Formula, System, Method, Remark, Result
gaseous isobutene, "C atom (bonded to 3 C), one molecule in free space", CCSD(T) with a fixed core hole on r2SCAN+rVV10 geometries, -, core-level C 1s binding-energy shift (relative to C bonded to 4 H in gaseous CH4) -0.17 eV
a-In-Ga-O (cation ratio In:Ga = 1:5), "O atom (neighbours Ga at 1.88 Å (which has 4 O), Ga at 1.90 Å (4 O), Ga at 1.93 Å (4 O); 3.81 Å from the defect) at an O vacancy (charge +2; the missing O was bonded to 3 Ga; nearest metals Ga at 1.7 Å, Ga at 2.1 Å, Ga at 2.2 Å, Ga at 2.5 Å and Ga at 3.3 Å), broadening = 1 eV, energy calibrated to expt. ZnO peak", r2SCAN with a full core hole, not checked against measurements; a learned potential made the glass, peak cross-section of the O K-edge absorption (1st of 2 peaks) 1.30 Mb; peak cross-section of the O K-edge absorption (2nd of 2 peaks) 0.99 Mb
H* on Ir(111) with 2.9 pre-adsorbed I* per nm², slab cell with a surface area of 1.03 nm², rev-vdW-DF2, -, net Bader charge on the adsorbate -0.09 e; work function change on adsorption 0.01 eV; highest harmonic wavenumber of the adsorbate 2107 cm-1
"clean, symmetrically dimerized (2×1) diamond(100) surface", "Cl atom (in BCl2; bonded to B; one of 2 alike) of reacted BCl3 (split into BCl2 (on C) and Cl (on C)), 0.99 nm⁻² coverage", r2SCAN ΔSCF on r2SCAN+rVV10 geometries, not checked against measurements; other products may be lower, core-level Cl 2p3/2 binding-energy shift (relative to Cl bonded to B in gaseous BCl3) -1.33 eV; initial-state part of the Cl 2p3/2 shift (relative to Cl bonded to B in gaseous BCl3) 0.32 eV; final-state (screening) part of the Cl 2p3/2 shift (relative to Cl bonded to B in gaseous BCl3) -1.65 eV